Computed values

Formula	Case	Method	Remark	Result
the reaction SiHCl3* → SiHCl2* + Cl* on Co/Si-terminated CoSi(100) precovered with 1.9 (EtCp) per nm²	1.56 nm² cell	RPBE//rev-vdW-DF2	any barrier to entering the layer is left out; DFT didn't follow the whole path	saddle-point energy with respect to the gaseous reactant 0.78 eV
reaction Ru(chd)(CO)3* → Ru(cyclo[CH2CHCHCHCHCH])(CO)3* + H* on Ru(10-15) precovered with 5.9 O per nm²	1.69 nm² cell, chd: 1,3-cyclohexadiene	rev-vdW-DF2	this method missed its lab check on clean surfaces' barriers; the layer rearranges into a higher form than its reference, and a lower one may exist; the search may have missed a lower arrangement of the layer	saddle-point energy with respect to the gaseous reactant -1.30 eV
Mo(acac)3* -> Mo(acac)2* + acac* on Mo(110), CH3 precoverage 4.6 per nm²	1.75 nm² cell, acac: acetylacetonate	RPBE//rev-vdW-DF2	any barrier to entering the layer is left out	saddle-point energy with respect to the gaseous reactant 3.60 eV
splitting of surface-bound HCOOH into surface-bound CHOH and O on the iridium (211) surface already carrying 1.6 ethylcyclopentadienyl ligands per square nanometer	1.82 nm² surface supercell	r2SCAN+rVV10//rev-vdW-DF2	the same calculation in rev-vdW-DF2 missed its lab check on clean surfaces' barriers; any barrier to entering the layer is left out	saddle-point energy with respect to the gaseous reactant -0.62 eV
reaction AlH3(N(CH3)3)* → AlH3* + N(CH3)3* on Al-terminated γ-TiAl(110) precovered with 7.3 Br per nm²	1.37 nm² surface supercell	rev-vdW-DF2	this method missed its lab check on clean surfaces' barriers; the layer has a lower arrangement that the search missed; the barrier may be too high, as the path starts above the reactants' lowest state; the saddle has no imaginary mode on a rigid slab; the surface itself rearranges; counts from the reactant's rearranged layer; the top may be too high, as its layer is in a higher form than the reactant's; may include a further rebuilding of the surface; any barrier to entering the layer is left out	saddle-point energy with respect to the gaseous reactant -0.91 eV
reaction SiH2I2* → SiH2I* + I* on Si-terminated IrSi(011) (axes b < a < c) precovered with 4.4 PF3 per nm²	1.57 nm² surface supercell	RPBE//rev-vdW-DF2	-	saddle-point energy with respect to the gaseous reactant 2.79 eV
the reaction WCl5* → WCl4* + Cl* on Si-terminated tetragonal WSi2(112) precovered with 7.2 H per nm²	1.24 nm² cell	r2SCAN+rVV10//rev-vdW-DF2	the same calculation in rev-vdW-DF2 missed its lab check on clean surfaces' barriers; the surface itself rearranges; the layer rearranges into a higher form than its reference, and a lower one may exist	saddle-point energy with respect to the gaseous reactant -1.25 eV; change in apparent activation energy relative to the clean surface, both measured from the gas phase 1.87 eV
Cl transfer to the surface (SiCl4* → SiCl3* + Cl*) on the Si-terminated NbSi2(10-12) slab with a preadsorbed Nb layer of 16.9 atoms nm⁻²	1.53 nm² surface supercell	RPBE//rev-vdW-DF2	the surface itself rearranges; the layer rearranges into a lower form than its reference; the layer is metastable; only an estimate, as no saddle converged; a reactant or product has no intact minimum	saddle-point energy with respect to the gaseous reactant 0.04 eV; change in apparent activation energy relative to the clean surface, both measured from the gas phase -0.94 eV
(CH3)2NNH2* → N(CH3)2* + NH2* on PF3/Rh(111) (PF3 precoverage = 3.0 nm⁻²)	1.01 nm² surface supercell	r2SCAN+rVV10//rev-vdW-DF2	the same calculation in rev-vdW-DF2 missed its lab check on clean surfaces' barriers; the layer rearranges into a higher form than its reference, and a lower one may exist; any barrier to entering the layer is left out; the slab's lower magnetic state isn't used	saddle-point energy with respect to the gaseous reactant -1.50 eV
reaction Ru(chd)(CO)3* → Ru(cyclo[CH2CHCHCHCHCH])(CO)3* + H* on Al-terminated RuAl(100) precovered with 16.1 H per nm²	1.61 nm² cell, chd: 1,3-cyclohexadiene	rev-vdW-DF2	this method missed its lab check on clean surfaces' barriers; any barrier to entering the layer is left out	saddle-point energy with respect to the gaseous reactant -0.86 eV
the reaction AlI3* → AlI2* + I* on Al-terminated Al3Ti(110) precovered with 10.0 Cl per nm²	1.4 nm² cell	optB88-vdW//rev-vdW-DF2	the same calculation in rev-vdW-DF2 missed its lab check on clean surfaces' barriers; the layer has a lower arrangement that the search missed; the surface itself rearranges; may include a further rebuilding of the surface	saddle-point energy with respect to the gaseous reactant 0.26 eV
the reaction SiH2I2* → SiHI2* + H* on Si-terminated tetragonal MoSi2(112) precovered with 5.6 I per nm²	1.24 nm² cell	optB88-vdW//rev-vdW-DF2	the same calculation in rev-vdW-DF2 missed its lab check on clean surfaces' barriers; the barrier may be far too high, as the path may not begin at the reactant's lowest pose; the surface itself rearranges; the layer rearranges into a higher form than its reference, and a lower one may exist; the search may have missed a lower arrangement of the layer	saddle-point energy with respect to the gaseous reactant 0.97 eV
elementary step *SiCl3CH3 → *SiCl2CH3 + *Cl on the Ni/Si-terminated (010) facet of NiSi in the cell setting with b < a < c	-	RPBE//rev-vdW-DF2	-	saddle-point energy with respect to the gaseous reactant 1.51 eV
reaction SiHCl3* → SiHCl2* + Cl* on Si-terminated NiSi2(111) precovered with 5.2 CH2CHCH2 per nm²	1.15 nm² surface supercell	RPBE//rev-vdW-DF2	the layer has a lower arrangement that the search missed; the surface itself rearranges; the search may have missed a lower arrangement of the layer; the barrier may be too low, as DFT didn't follow the whole path	saddle-point energy with respect to the gaseous reactant 3.16 eV
reaction Al(N(CH3)2)3* → Al(N(CH3)2)2* + N(CH3)2* on Al/Sc-terminated Al3Sc(111) precovered with 6.9 Cl per nm²	2.03 nm² surface supercell	optB88-vdW//rev-vdW-DF2	the same calculation in rev-vdW-DF2 missed its lab check on clean surfaces' barriers	saddle-point energy with respect to the gaseous reactant -0.78 eV; change in apparent activation energy relative to the clean surface, both measured from the gas phase 0.82 eV
HF* → F* + H* bond scission on Si-terminated Mo3Si (110) pre-covered with 17.7 F nm⁻²	1.35 nm² surface supercell	optB88-vdW//rev-vdW-DF2	the same calculation in rev-vdW-DF2 missed its lab check on clean surfaces' barriers; the barrier may be too high, as the path starts above the reactants' lowest state; the surface itself rearranges; the layer rearranges into a higher form than its reference, and a lower one may exist	saddle-point energy with respect to the gaseous reactant 1.76 eV; change in apparent activation energy relative to the clean surface, both measured from the gas phase 1.67 eV
IrCl(CO)3* → Ir(CO)3* + Cl* on Al/Ir-terminated IrAl(110) with 3.9 preadsorbed C2H5 per nm²	1.02 nm² surface supercell	optB88-vdW//rev-vdW-DF2	the same calculation in rev-vdW-DF2 missed its lab check on clean surfaces' barriers; the saddle has no imaginary mode on a rigid slab; any barrier to entering the layer is left out	saddle-point energy with respect to the gaseous reactant -2.45 eV
reaction Al(N(CH3)2)3* → Al(N(CH3)2)2* + N(CH3)2* on Al-terminated θ-CuAl2(001) precovered with 21.9 Cu per nm²	1.83 nm² surface supercell	rev-vdW-DF2	this method missed its lab check on clean surfaces' barriers; the layer has a lower arrangement that the search missed; the surface itself rearranges; the layer rearranges into a lower form than its reference; the layer is metastable	saddle-point energy with respect to the gaseous reactant -2.26 eV; change in apparent activation energy relative to the clean surface, both measured from the gas phase -0.45 eV
reaction Ni(CH2CHCH2)(Cp)* → Ni(CH2CCH2)(Cp)* + H* on Ni-terminated δ-Ni2Si(100) (axes b < a < c) precovered with 22.9 Ni per nm²	1.05 nm² surface supercell	r2SCAN+rVV10//rev-vdW-DF2	the same calculation in rev-vdW-DF2 missed its lab check on clean surfaces' barriers; may include the slab's own magnetism; the program warned about an electronic state	saddle-point energy with respect to the gaseous reactant -3.01 eV; change in apparent activation energy relative to the clean surface, both measured from the gas phase -0.96 eV
reaction SiH3Cl* → SiH2Cl* + H* on Si-terminated CoSi2(111) precovered with 1.8 PF3 per nm²	1.12 nm² surface supercell	RPBE//rev-vdW-DF2	any barrier to entering the layer is left out; the saddle is mainly another motion than the bond's breaking; DFT didn't follow the whole path	saddle-point energy with respect to the gaseous reactant 0.80 eV
HCl* → Cl* + H* bond scission on Si-terminated PtSi (011), axes labelled b < a < c, pre-covered with 10.1 F nm⁻²	1.58 nm² surface supercell	rev-vdW-DF2	this method missed its lab check on clean surfaces' barriers; the layer has a lower arrangement that the search missed; the barrier may be far too high, as the path may not begin at the reactant's lowest pose; the surface itself rearranges; counts from the reactant's rearranged layer; the top may be too high, as its layer is in a higher form than the reactant's; may include a further rebuilding of the surface; the saddle is mainly another motion than the bond's breaking	saddle-point energy with respect to the gaseous reactant 0.42 eV; change in apparent activation energy relative to the clean surface, both measured from the gas phase 0.52 eV
decomposition of surface-bound SiFI3 to surface-bound SiFI2 and I on Si-terminated ZrSi2(021) (c < a < b)	-	RPBE//rev-vdW-DF2	the saddle is mainly another motion than the bond's breaking	saddle-point energy with respect to the gaseous reactant 0.33 eV
reaction Al(C2H5)2(EtCp)* → Al(C2H5)2* + (EtCp)* on Al-terminated Ni2Al3(10-11)	-	RPBE//rev-vdW-DF2	the top lies below the separated reactants or products	saddle-point energy with respect to the gaseous reactant -0.52 eV